Within HSE06 on r2SCAN geometries, an O atom (bonded to 5 Zn at 2.02 to 2.26 Å) in non-crystalline In-Zn oxide of metal composition In:Zn = 1:2 (defect-free, quenched sample 2) (remark: such values missed their lab check; a learned potential made the glass) is found to have a ¹⁷O quadrupolar coupling constant C_Q of 2.08 MHz.
Within r2SCAN+rVV10, a C atom (in C4H10NSi; bonded to 2 H and C, and to 2 Ru of the surface) of reacted SiH3(NEt2) (split into C4H10NSi (on Ru) and 3 × H (on Ru)) on bare Ru(0001) (coverage 0.99 per nm²) (remark: other products may be lower) is found to have a minimum C–H bond length of 1.10 angstrom, a longest C–H bond length of 1.16 angstrom, a bond length d(C-C) of 1.52 angstrom, a shortest adsorbate–surface C–Ru distance of 2.16 angstrom, a largest C(adsorbate)–Ru(surface) bond distance of 2.36 angstrom and a vertical offset Δz from the highest non-H atom of the pre-adsorption surface of 1.9 angstrom.
The V_Al defect in orthorhombic Al6Re (space group #63) (site of multiplicity 8 and symmetry ..m) was studied in r2SCAN, where its point-defect relaxation volume from a 112-site supercell calculation equals 0.2 Å3.
The Ga_Si–In_Si complex in Si-I (charge -1, spin 1/2, about C3v symmetry, nucleus: Si with 4 Si at 2.34 to 2.36 Å, 6.19 Å from the atom with the most spin, mean of 3 alike) was studied in HSE06, where its Voronoi spin population of the atom equals 0.024 electrons, its atomic s spin population ρ_s (PAW sphere) equals 0.002 electrons, its PAW-sphere p spin population of the atom equals 0.008 electrons and its integrated d spin density inside the atomic PAW sphere equals 0.001 electrons.